Computed values

[HSE06] monoclinic HfO2 (space group P21/c), vacancy of O, in its lowest form at each charge (remark: the supercell may bias an open shell's anisotropy; not checked against measurements): defect level E(+2/+1) − E_v, hydrostatic strain with ΔV/V₀ = -1.5% = 3.613 eV, defect level E(+2/+1) − E_v, hydrostatic strain with ΔV/V₀ = +1.5% = 3.694 eV, (+2/+1) charge transition level above the VBM at -2% biaxial strain in the (001) plane = 3.677 eV, (+2/+1) charge transition level above the VBM at +2% biaxial strain in the (001) plane = 3.687 eV, Fermi level above E_V at which the stable charge state changes between +2 and +1, at -1% strain under uniaxial stress along [100] = 3.658 eV, Fermi level above E_V at which the stable charge state changes between +2 and +1, at +1% strain under uniaxial stress along [100] = 3.640 eV
[r2SCAN+rVV10] Mo(110) with 0.9×10¹⁴ F/cm² on its terrace, etch step *MoO2F + *F → MoO2F2(g) (the Mo is an adatom, and takes F from the terrace), 1.12 nm² cell: Bader charge of the reacting F at the TS = -0.73 e
[ωB97M-V/SMD//B3LYP-D4] cleavage of the Si–O bond by aqueous F⁻ in the SiF3-OSiF3 cluster model of SiO2, 3 further explicit waters, etchant at 1 mol/L, associative path (remark: this method missed its lab check; no saddle was found, so a constrained structure stands in for it): relative Gibbs energy of TS1 (Si-F formation, 25 °C, separated reactants taken as zero) = 32.5 kJ/mol
[r2SCAN+rVV10//rev-vdW-DF2] adsorbed layer of Nb atoms on Si-terminated NbSi2(10-12), 1.53 nm² cell (remark: not checked against measurements; the surface itself rearranges; lies above a mixture of thinner and denser layers in rev-vdW-DF2; may be far too high, as forms that rebuild the surface were set aside): E_form per adsorbate (mean, 3.9 nm⁻², μ_Nb = bulk Nb) = 0.16 eV, E_form per adsorbate (mean, 9.1 nm⁻², μ_Nb = bulk Nb) = 0.26 eV, E_form per adsorbate (mean, 10.4 nm⁻², μ_Nb = bulk Nb) = 0.29 eV, E_form per adsorbate (mean, 14.3 nm⁻², μ_Nb = bulk Nb) = 0.27 eV
[G₀W₀@r2SCAN + r2SCAN relaxation energies] CuAu-ordered Ga0.5Al0.5As (space group P-4m2), substitutional Ta impurity at the Al site, an ordered alloy (remark: spin-orbit coupling matters here, and is left out; less sure for a partly filled d or f shell; not converged with the cell's size; not checked against measurements): (2+/+) CTL above the VBM = 0.49 eV
[RPBE//r2SCAN+rVV10] rhodium (111) surface, bare before adsorption, with 4.0 × 10¹⁴ H atoms/cm² adsorbed, removal of one surface atom as Rh(g), 0.75 nm² cell (remark: not checked against measurements; an upper bound; its electronic state is in doubt; r2SCAN+rVV10's magnetism here may be an artefact): energy of removal at the most favourable site found, using surface ligands where any are needed = 6.04 eV
[HSE06 ΔSCF on r2SCAN+rVV10 geometries] amorphous SiO2 with 4.1 Si-CH3 per nm², Cl atom (bonded to Si of the surface) of reacted HfCl4 (split into Cl3Hf (on O) and Cl (on Si)), coverage 0.69 per nm² (remark: not checked against measurements; one small patch, and a learned potential made the glass; other products may be lower): E_B(Cl 2p3/2) − E_B(Cl 2p3/2, Cl bonded to Hf in HfCl4 gas) = -1.46 eV
[transition-state theory with Eckart tunneling on ωB97M-V//ωB97X-D3(BJ)] the gas-phase protolysis Pt(MeCp)(CH3)3 + N2H4 → Pt(NH2NH)(CH3)3 + MeCpH, MeCpH: 1-methylcyclopentadiene (remark: this method missed its lab check on rates): log10 of the high-pressure-limit rate constant (cm³ molecule⁻¹ s⁻¹) at 100 °C = -31.6, log10 of the high-pressure-limit rate constant (cm³ molecule⁻¹ s⁻¹) at 200 °C = -28.1, log10 of the high-pressure-limit rate constant (cm³ molecule⁻¹ s⁻¹) at 300 °C = -25.8, log10 of the high-pressure-limit rate constant (cm³ molecule⁻¹ s⁻¹) at 400 °C = -24.2
[r2SCAN-D4//ωB97X-D3(BJ)] the gas-phase dissociative electron attachment e⁻ + Mo(CO)(PH3) → Mo(PH3)⁻ + CO (remark: not checked against measurements; a ground state's spin is unsure; the neutral has a lower form): thermochemical onset at 0 K = 1.38 eV
[PBE0-D3(BJ)/SMD//B3LYP-D4] scission of the Si-N bond of Si(NHSiH3)2(OH)-NHSiH3 (a Si3N4 model cluster) by OH⁻ in aqueous solution, 3 further explicit waters, etchant at 1 mol/L, an alternative to the lowest path found, associative path (remark: this method missed its lab check; ωB97M-V's Si-N barriers are far below those from measured etch rates): Gibbs energy of activation at 25 °C taken as the largest increase from the reactants or any preceding minimum = 63.3 kJ/mol
[ωB97M-V//ωB97X-D3(BJ)] gas-phase dissociation Mo(EtCp)2H2⁻ → Mo(EtCp)2H⁻ + H (remark: not checked against measurements; the ion is at best metastable): 0 K dissociation energy = 1.65 eV
[r2SCAN] cubic CoSi2 (space group Fm-3m), isolated 1.24 nm thick (100) slab, 9 atomic layers, both faces Si-terminated, 300 K, current along [001] (remark: not checked against measurements): ballistic conductance per unit width G/W = 14.6 G₀/nm, ballistic conductance normalised to cross-sectional area = 0.915 ×10¹⁵ S/m², (G_bal/A)/(G_bal/A)_bulk = 1.15, σ/σ_bulk (same constant τ) = 0.962
[CCSD(T)//ωB97X-D3(BJ)] gaseous Pb(OH), name: hydroxolead (remark: not checked against measurements): vertical ionization energy = 7.06 eV, adiabatic IP = 6.98 eV, vertical electron affinity = 0.67 eV, electron affinity E(optimized neutral) − E(optimized anion) = 0.79 eV, vertical electron detachment energy of the anion = 0.83 eV
[ωB97M-V//ωB97X-D3(BJ)] gas-phase dissociative electron attachment e⁻ + ZnMeI → ZnMe + I⁻ (remark: not checked against measurements): thermochemical onset at 0 K = 0.50 eV
[r2SCAN] a-InGaZnO4 obtained at a quenching rate of 3 K ps⁻¹, O atom (of a hydroxyl; neighbours Zn at 2.01 Å (which has 4 O), Zn at 2.03 Å (4 O), In at 2.19 Å (6 O); H at 1.004 Å; 1.0 Å from the defect) at interstitial H (charge +1; as a hydroxyl; nearest metals Zn at 2.4 Å, Zn at 2.4 Å, In at 2.6 Å, Zn at 2.7 Å and In at 2.9 Å) (remark: not checked against measurements; a learned potential made the glass; without the cell's charged background, about 0.2 eV higher per unit of positive charge; with the core hole its sign may differ): initial-state ΔBE(O 1s) vs. the O mean in the defect-free film = 0.73 eV, O 1s binding energy shift in the initial-state approximation, relative to the same atom without the defect = 1.05 eV
[scalar-relativistic MP2] an isolated pair of neutral Ti and I atoms, lowest electronic state found, relative to the separate atoms (remark: not checked against measurements): interaction energy ΔE_int at 0.9 Å = 267.3 eV, interaction energy ΔE_int at 1 Å = 180.3 eV, interaction energy ΔE_int at 1.1 Å = 120.7 eV, interaction energy ΔE_int at 1.2 Å = 80.32 eV, interaction energy ΔE_int at 1.3 Å = 54.49 eV, interaction energy ΔE_int at 1.4 Å = 36.63 eV